First-principles data

Crystal & Symmetry & Theory & Remark & Result \\
\hline
CaCdMgSi$_{2}$ & I$\bar{4}$m2, no. 119 & r2SCAN & - & wavenumber of the lowest-lying optical phonon at the Brillouin zone centre (negative if imaginary) 79.35 1/cm \\
Ga2Te5 & Cmc21 & r²SCAN+D3(BJ) & without LO-TO splitting & highest optical phonon frequency at Γ 251 1/cm \\